| formula | space group | system | theory | remark | result |
|---|---|---|---|---|---|
| α-quartz O<sub>2</sub>Si | No. 154 | interstitial platinum atom | DD-RSH-CAM | a lower state may be missing; spin-orbit coupling matters here, and is left out; less sure for a partly filled d or f shell; the host's gap may be too wide; this method missed its lab check | (-4/-2) thermodynamic transition level above the valence band edge 10.57 eV; (-4/-2) thermodynamic transition level below the conduction band edge 0.36 eV |
| Ge on In's site in free-standing monolayer InSe | - | - | dielectric-dependent range-separated hybrid r2SCAN | such values missed their lab check | (0/+1) thermodynamic transition level above the valence band edge 2.13 eV; (0/+1) thermodynamic transition level below the conduction band edge 1.05 eV; ε(+1/0) − E<sub>vac</sub> -4.82 eV; (-1/0) thermodynamic transition level above the valence band edge 2.59 eV; (-1/0) thermodynamic transition level below the conduction band edge 0.59 eV; ε(0/-1) − E<sub>vac</sub> -4.35 eV |
| MgO | No. 225 | antimony-on-magnesium substitution | HSE06 | the host's gap may be too narrow | (+1/+3) thermodynamic transition level above the valence band edge 3.07 eV; (+1/+3) thermodynamic transition level below the conduction band edge 3.46 eV |
| sapphire (Al<sub>2</sub>O<sub>3</sub>) | - | cadmium-on-aluminum substitution, net spin 1 μB at charge 0 and 0 μB at charge -1 | DD-r2SCAN | - | (-1/0) thermodynamic transition level above the valence band edge 2.12 eV; (-1/0) thermodynamic transition level below the conduction band edge 8.03 eV |
| ordered PbZr<sub>0.5</sub>Ti<sub>0.5</sub>O<sub>3</sub> | No. 160 | molybdenum-on-zirconium substitution | DD-RSH-CAM | less sure for a partly filled d or f shell; a charge may not be stable | (0/+1) thermodynamic transition level above the valence band edge 2.61 eV; (0/+1) thermodynamic transition level below the conduction band edge 1.78 eV; (-1/0) thermodynamic transition level above the valence band edge 2.63 eV; (-1/0) thermodynamic transition level below the conduction band edge 1.76 eV |
| amorphous indium gallium zinc oxide (In:Ga:Zn = 4:1:1 in atomic ratio) with interstitial oxygen | - | at a site where it rests at charge 0 as a peroxide ion, with O bonded to In at 2.16 Å, In at 2.18 Å, and O bonded to Zn at 2.07 Å, In at 2.32 Å, In at 2.40 Å | HSE06 | a learned potential made the glass; not checked against measurements, and a related check on crystals missed; one site in one model | (-2/0) thermodynamic transition level above the valence band edge 1.45 eV |
| 3R-MoS<sub>2</sub> | - | lanthanum-on-molybdenum substitution | r2SCAN+rVV10 with HSE06 band edges | less sure for a partly filled d or f shell; a charge may not be stable; this method missed its lab check | (-3/-2) thermodynamic transition level above the valence band edge 1.23 eV; (-3/-2) thermodynamic transition level below the conduction band edge 0.20 eV |
| single N-for-O substitution in an amorphous InGaZnO<sub>4</sub> model obtained by cooling at 270 K ps⁻¹ | - | at an O site originally bonded to Ga at 1.83 Å, Zn at 2.02 Å, In at 2.14 Å, In at 2.21 Å | HSE06 | a learned potential made the glass; not checked against measurements, and a related check on crystals missed; one site in one model | (-1/+1) thermodynamic transition level above the valence band edge 1.40 eV |
| rutile O<sub>2</sub>Sn | No. 136 | interstitial hydrogen atom | r2SCAN with HSE06 band edges + a hydrogenic model with r2SCAN's band mass | the host's gap may be too narrow | (0/+1) thermodynamic transition level above the valence band edge 2.83 eV; (0/+1) thermodynamic transition level below the conduction band edge 0.02 eV |
| free-standing 1T-ZrS<sub>2</sub> monolayer with C at the S site | - | - | HSE06 | the same atoms are lower as another defect; such values missed their lab check | (0/+2) thermodynamic transition level above the valence band edge 0.92 eV; (0/+2) thermodynamic transition level below the conduction band edge 1.14 eV; ε(+2/0) − E<sub>vac</sub> -6.19 eV; (-2/0) thermodynamic transition level above the valence band edge 1.33 eV; (-2/0) thermodynamic transition level below the conduction band edge 0.73 eV; ε(0/-2) − E<sub>vac</sub> -5.78 eV |
| ordered Hf<sub>0.5</sub>Zr<sub>0.5</sub>O<sub>2</sub> | No. 7 | copper-on-hafnium substitution, net spin 1 μB at charge -2 and 0 μB at charge -3 | HISS | this method missed its lab check | (-3/-2) thermodynamic transition level above the valence band edge 4.60 eV; (-3/-2) thermodynamic transition level below the conduction band edge 1.90 eV |
| B20 RuSi | - | interstitial carbon atom | HSE06 | an unsure finite-size correction; a lower state may be missing; spin-orbit coupling matters here, and is left out; a charge may not be stable; this method missed its lab check | (0/+2) thermodynamic transition level above the valence band edge 0.22 eV; (0/+2) thermodynamic transition level below the conduction band edge 0.53 eV |